First-principles data

r2SCAN+rVV10 gives the reaction PhPO3H2 → C6H6O3P* + H* (by O-H scission; PhPO3H2 = phenylphosphonic acid) on pristine Ru(0001) (slab cell with a surface area of 1.01 nm²) a O-H distance at the transition state (a bond that the reaction breaks) of 1.23 Å, a lower bound on the transition state's imaginary frequency of 1217 cm-1 and a zero-point correction to the transition-state energy (relative to the separated reactants) of -0.27 eV.
r2SCAN meta-GGA gives Pt_Ga in monoclinic IGZO [P2/m] (cation-ordered cell, M = 1 μB at charge 0, M = 0 μB at charge -1) (remark: from an extrapolated curve; such barriers missed their lab check, and real ones can be far lower) a classical capture barrier from the configuration-coordinate curves (hole capture at charge -1) of 0.08 eV.